First-principles data

We ran r²SCAN on TiSi2 (titanium silicide) (space group #180) (C40, [-12-10](0001) shear, all other σij = 0) and found that its distance between the Si-Si neighbours that the load stretches most (at 0% shear strain) is 2.552 Å, its distance between the Si-Si neighbours that the load stretches most (at 1.4% shear strain) is 2.552 Å, its distance between the Si-Si neighbours that the load stretches most (at 3.5% shear strain) is 2.555 Å, its distance between the Si-Si neighbours that the load stretches most (at 7% shear strain) is 2.562 Å, its distance between the Si-Si neighbours that the load stretches most (at 10.5% shear strain) is 2.575 Å and its distance between the Si-Si neighbours that the load stretches most (at 14% shear strain) is 2.595 Å.